DFT results

Q: What does r2SCAN meta-GGA give for the (1 1 0) tetragonal V₃Si surface [P4₂/n]?
A: The surface energy is 2.25 J m-2.

Task: estimate the r2SCAN meta-GGA result for the (1 1 1) tetragonal InZnTi₂ surface [P4/mmm].
Answer: surface energy 1.50 J m-2

Task: estimate the r2SCAN meta-GGA result for the (1 3 1) orthorhombic SnLa₂Sb surface [Cmcm].
Answer: surface energy 0.76 J m-2

Q: What does r2SCAN meta-GGA give for the (1 1 0) orthorhombic IrMn₅ surface [Cmmm]?
A: The surface energy is 1.96 J m-2.

Q: What does DFT (PBEsol) give for the (310) surface of Pt5Ge2 [C2/c]?
A: The surface energy is 1.62 J m-2.

Q: What does r2SCAN+U+rVV10 give for the (0001) trigonal CoAs₂O₆ surface [P3̄1m] (remark: may be polar)?
A: The surface energy is 2.26 J m-2.

Task: estimate the r2SCAN meta-GGA result for the (1 1 1) monoclinic LaPO surface [P2₁/m].
Answer: surface energy 0.65 J m-2

Q: What does r2SCAN meta-GGA give for the (102) surface of Cu3AsS4 [I-42m]?
A: The surface energy is 0.35 J m-2.

Q: What does r2SCAN+rVV10 give for the (011) surface of HfAsTe [Immm]?
A: The surface energy is 0.57 J m-2.

Task: estimate the r2SCAN meta-GGA result for the (10-17) surface of dolomite-type SrSn(BO3)2 [R-3].
Answer: surface energy 0.96 J m-2

Q: What does r2SCAN meta-GGA give for the (3 2 1) cubic IrNi₃Sc₄ surface [Im3̄m] (spin polarization neglected)?
A: The surface energy is 1.66 J m-2.

Task: estimate the r2SCAN meta-GGA result for the (0 0 1) orthorhombic Ir₂Ru surface [Immm].
Answer: surface energy 3.23 J m-2

Task: estimate the r2SCAN meta-GGA result for the (112) surface of MnNi2 [P4/mmm].
Answer: surface energy 2.32 J m-2

Task: estimate the r2SCAN meta-GGA result for the (100) surface of Ca3PdN [Pnma].
Answer: surface energy 0.77 J m-2

Q: What does r2SCAN meta-GGA give for the (010) surface of Ba8Sr7Bi8In8ZrO48 [P1] (remark: may be polar)?
A: The surface energy is 0.97 J m-2.

Task: estimate the r2SCAN meta-GGA result for the (100) surface of Ba15PbCu32O32 [I-4m2] (remark: may be polar).
Answer: surface energy 0.85 J m-2

Q: What does r2SCAN meta-GGA give for the (1 0 1) orthorhombic Pd₂TmSi surface [Pnma]?
A: The surface energy is 1.51 J m-2.

Q: What does r2SCAN meta-GGA give for the (101) surface of YCu5Al7 [Imm2]?
A: The surface energy is 1.47 J m-2.

Q: What does r2SCAN meta-GGA give for the (1 3 0) tetragonal Ga₁₄Sr₁₂O₃₃ surface [I4̄]?
A: The surface energy is 0.88 J m-2.

Task: estimate the r2SCAN meta-GGA result for the (01-2) surface of Li3CuNb8O22 [P1] (remark: perhaps lowered by a distortion).
Answer: surface energy 0.88 J m-2

Q: What does r2SCAN meta-GGA give for the (0 4 1) orthorhombic Fe₂Dy₃Si₃ surface [Cmcm]?
A: The surface energy is 1.30 J m-2.

Q: What does r2SCAN meta-GGA give for the (0 1 1) orthorhombic Sn₁₅AlO₃₂ surface [Fmmm]?
A: The surface energy is 1.40 J m-2.

Task: estimate the r2SCAN meta-GGA result for the (210) surface of CaSe3 [P-421m].
Answer: surface energy 0.30 J m-2

Task: estimate the r2SCAN meta-GGA result for the (0 0 1) tetragonal Pd₃W surface [I4/mmm].
Answer: surface energy 2.25 J m-2